Simulation summary

We ran OFR2 on MgZrPdGa (F-43m) and found that its heat of formation is -0.56 eV per atom.
When strontium thioaluminate (SrAl$_{2}$S$_{4}$) (Cccm) is calculated with r²SCAN+D3(BJ)-ATM, the heat of formation is -1.76 eV per atom.
We ran MACE-MPA-0+D3(BJ) (machine-learned potential) on Ba$_{2}$NbO$_{6}$Sb (C2/m) and found that its heat of formation is -2.64 eV per atom.
We ran DFT (r2SCAN) on Ge$_{2}$NiTa (P4/mmm) and found that its heat of formation is 0.11 eV per atom.
When ordered LiTa$_{0.5}$Nb$_{0.5}$O$_{3}$ (Imm2) is calculated with DFT (r2SCAN), the heat of formation is -2.76 eV per atom.
When ordered Cs$_{2}$SiAs$_{1.5}$P$_{0.5}$ (Cm) is calculated with r²SCAN+D4 (remark: doubtful: it includes the strain energy of another functional's geometry), the heat of formation is -0.60 eV per atom.
We ran DFT (r2SCAN) on C$_{4}$HfMo$_{2}$V (P4/mmm) and found that its heat of formation is -0.33 eV per atom.
We ran hybrid DFT (HSE06) on BaPtSn$_{2}$Tl (Imm2) and found that its heat of formation is -0.64 eV per atom.
When Ge$_{2}$PdS$_{4}$SeTe (P1) is calculated with rVV10, the heat of formation is -0.25 eV per atom.
We ran DFT (r2SCAN) on AlCaGa$_{2}$ (Cmcm) and found that its heat of formation is -0.38 eV per atom.
We ran hybrid DFT (HSE06) on BrCl$_{5}$CsGeTl (Imm2) and found that its heat of formation is -1.22 eV per atom.
When AgGaHf$_{2}$ (Fm$\bar{3}$m) is calculated with r²SCAN+rVV10, the heat of formation is -0.20 eV per atom.
We ran DFT (LDA) on Ag2ScGaSe2Te2 (#5) (remark: doubtful: it includes the strain energy of another functional's geometry) and found that its heat of formation is -0.48 eV per atom.
We ran r²SCAN+D3(BJ)-ATM on Ba$_{3}$HfO$_{9}$Ti$_{2}$ (P$\bar{3}$m1) and found that its heat of formation is -3.53 eV per atom.
When Al$_{3}$CuNiPdZr$_{3}$ (P$\bar{6}$) is calculated with vdW-DF2, the heat of formation is -0.60 eV per atom.
We ran hybrid DFT (HSE06) on LiAuSi2 (P-6m2) and found that its heat of formation is 0.51 eV per atom.
We ran r²SCAN+rVV10 on Cu$_{2}$NiPt (P4/mmm) and found that its heat of formation is -0.06 eV per atom.
We ran DFT (PBEsol) on ordered InP$_{0.2}$Sb$_{0.8}$ (R3m) and found that its heat of formation is -0.07 eV per atom.
When Mo$_{4}$N$_{2}$PSn (P$\bar{6}$m2) is calculated with DFT (PBEsol), the heat of formation is -0.30 eV per atom.
We ran optB88-vdW on MnSiY (P4/nmm) and found that its heat of formation is -0.57 eV per atom.
When NaNdSe$_{2}$ (R$\bar{3}$m) is calculated with DFT (r2SCAN), the heat of formation is -2.00 eV per atom.
We ran PET-OMat-S (machine-learned potential) on CoInMg$_{2}$Zn$_{2}$ (C2/m) and found that its heat of formation is -0.06 eV per atom.
We ran DFT (LDA) on C$_{2}$Hf$_{3}$N$_{2}$Nb (P$\bar{6}$m2) and found that its heat of formation is -1.47 eV per atom.
We ran MS1 on ordered GeS$_{0.5}$Se$_{1.5}$ (P$\bar{1}$) (remark: doubtful: it includes the strain energy of another functional's geometry) and found that its heat of formation is -0.11 eV per atom.
We ran hybrid DFT (HSE06) on S$_{2}$Te$_{2}$WZr (P3m1) (remark: doubtful: it includes the strain energy of another functional's geometry) and found that its heat of formation is -0.75 eV per atom.
When BiCl$_{2}$Sr$_{2}$ (I4/mmm) is calculated with hybrid DFT (HSE06), the heat of formation is -1.78 eV per atom.
We ran DFT (r2SCAN) on ordered Ga$_{0.5}$Al$_{0.5}$As$_{0.75}$Sb$_{0.25}$ (C2) and found that its heat of formation is -0.45 eV per atom.
When ordered Cs$_{0.5}$Rb$_{1.5}$PtH$_{2}$ (Amm2) is calculated with hybrid DFT (HSE06), the heat of formation is -0.34 eV per atom.
We ran hybrid DFT (HSE06) on AuGeP$_{2}$ (I$\bar{4}$2d) and found that its heat of formation is 0.05 eV per atom.
When C$_{4}$TaTi$_{4}$V$_{3}$ (R3m) is calculated with SG4, the heat of formation is -0.57 eV per atom.
When zinc silicon nitride (ZnSiN$_{2}$) (P3m1) is calculated with DFT (PBEsol), the heat of formation is -0.61 eV per atom.
When ordered Mg$_{0.5}$Zn$_{0.5}$S$_{0.5}$Se$_{0.5}$ (P4/mmm) is calculated with DFT (r2SCAN), the heat of formation is -1.08 eV per atom.